Calculated properties

[Co(C7H5O2)(H2O)5]⁺ cation in water, octahedral, quartet, ligand bound by 1 carboxyl O; ligand, in any protonation state: benzoate
functional: ωB97M-V/SMD//B3LYP-D4 with no outer waters
HOMO energy: -9.508 eV
LUMO energy (may be a diffuse state): 0.465 eV
continuum solvation energy: -326.9 kJ/mol
dipole moment (about the center of mass): 15.30 D

[Rh(NH3)5(H2O)]3+ in water, octahedral, singlet
functional: ωB97M-V/SMD//B3LYP-D4 with no outer waters
HOMO energy: -11.217 eV
LUMO energy (may be a diffuse state): 0.305 eV
continuum solvation energy: -1834.8 kJ/mol
dipole moment (about the center of mass): 2.21 D

[Mo(C2H5O7P2)(OH)(H2O)3]⁻(aq), octahedral, quartet, ligand bound by 2 phosphoryl O, protonated at alcohol O and phosphoryl O; ligand, in any protonation state: 1-hydroxyethane-1,1-diphosphonate
functional: ωB97M-V/SMD//B3LYP-D4 with no outer waters
HOMO energy: -7.963 eV
LUMO energy (may be a diffuse state): 0.604 eV
continuum solvation energy: -529.2 kJ/mol
dipole moment (about the center of mass): 30.40 D

[Ru(H2PO4)2(OH)(H2O)3] in aqueous solution, octahedral, doublet, ligand bound by 2 phosphoryl O, protonated at phosphoryl O ×4; ligand, in any protonation state: phosphate
functional: ωB97M-V/SMD//B3LYP-D4 with no outer waters
HOMO energy: -9.082 eV
LUMO energy (may be a diffuse state): -0.423 eV
continuum solvation energy: -193.7 kJ/mol
dipole moment: 11.84 D

MoO3(HPO4)²⁻ (aq), tetrahedral, singlet, ligand bound by 1 phosphoryl O, protonated at phosphoryl O; ligand, in any protonation state: phosphate
functional: ωB97M-V/SMD//B3LYP-D4 with no outer waters
HOMO energy: -9.988 eV
LUMO energy (may be a diffuse state): 0.868 eV
continuum solvation energy: -819.3 kJ/mol
dipole moment (about the center of mass): 6.93 D

aqueous [La(C3H2O4)2(H2O)7]⁻, tricapped trigonal prismatic, singlet, ligand bound by 2 carboxyl O; ligand, in any protonation state: malonate
functional: ωB97M-V/SMD//B3LYP-D4 with no outer waters
HOMO energy: -9.665 eV
LUMO energy (may be a diffuse state): 0.561 eV
continuum solvation energy: -408.3 kJ/mol
dipole moment (about the center of mass): 4.56 D

aqueous [MoO3(C6H5O3)(OH)]²⁻, distorted octahedral, singlet, ligand bound by 1 carbonyl O and 1 phenolic O; ligand, in any protonation state: maltolate
functional: ωB97M-V/SMD//B3LYP-D4 with no outer waters
HOMO energy: -7.941 eV
LUMO energy (may be a diffuse state): 0.762 eV
continuum solvation energy: -938.2 kJ/mol
dipole moment (about the center of mass): 23.16 D